Simulation summary

A C atom (in C4H13N2OZr; bonded to 3 H and N; C-N 1.47 Å; one of 3 alike) of the adsorbed product of the step O-Zr(NMe2)3* + H2O → O-Zr(NMe2)2(OH)* + HNMe2 (earlier: Zr(NMe2)4 binds at O-H and loses NMe2 as HNMe2) on α-cristobalite SiO₂(101) with 4.9 Q³ silanols/nm² (at a coverage of 0.61/nm²) was studied in r²SCAN ΔSCF on r²SCAN+rVV10 geometries (remark: its lab check passed, but had no case like this; the product may have lower forms), where its core-level C 1s binding energy (from the vacuum level of the adsorbate-free surface, calibrated to one measured line) equals 291.04 eV.

Within PBEsol ΔSCF on r²SCAN+rVV10 geometries, a C atom (in C5H9O2; bonded to H, O and 2 C) of reacted acetylacetone (enol) (turned into C5H9O2 (with H from the slab, on Si)) on H–Si(100)(2×1) with one Si–H bond per dimer atom (at a coverage of 0.85/nm²) (remark: other products may be lower) is found to have a core-level C 1s binding energy (from the vacuum level of the adsorbate-free surface, calibrated to one measured line) of 290.93 eV.

A C atom (bonded to 2 F and C, and to Al of the surface) of intact adsorbed hexafluorobutadiene on bare (0001) surface of α-Al₂O₃ (at a coverage of 0.73/nm²) was studied in PBEsol ΔSCF on r²SCAN+rVV10 geometries (remark: its lab check passed, but had no case like this), where its core-level C 1s binding energy (from the vacuum level of the adsorbate-free surface, calibrated to one measured line) equals 293.03 eV.

A C atom (in C5HF6O2; bonded to H and 2 C) of reacted hexafluoroacetylacetone (enol) (split into C5HF6O2 (on Mo) and H (on O)) on Mo(110), with half a layer of O in threefold hollows (2×1) (coverage 0.89 per nm²) was studied in r²SCAN ΔSCF on r²SCAN+rVV10 geometries (remark: its lab check passed, but had no case like this; other products may be lower), where its core-level C 1s binding energy (from the Fermi level, calibrated to one measured line) equals 284.17 eV.

Within HSE06 ΔSCF on r²SCAN+rVV10 geometries, a C atom (in C2H5S; bonded to 2 H, C and S) of the adsorbed product of the step OH* + EtSH → SEt* + H2O on hydroxylated monoclinic HfO₂(1̄11) surface (2.3 terminal OH/nm², 2.3 bridging OH/nm²) (at a coverage of 0.76/nm²) (remark: its lab check passed, but had no case like this; the product may have lower forms) is found to have a core-level C 1s binding energy (from the vacuum level of the adsorbate-free surface, calibrated to one measured line) of 289.75 eV.

A C atom (bonded to 3 H and O; one of 4 alike) of intact adsorbed Hf(OMe)4 on clean Ru(0001) (at a coverage of 0.99/nm²) was studied in PBEsol ΔSCF on r²SCAN+rVV10 geometries (remark: its lab check passed, but had no case like this; the hole is probably overscreened in this small cell; a charge-transfer final state, so the main line may lie higher), where its core-level C 1s binding energy (from the Fermi level, calibrated to one measured line) equals 286.55 eV.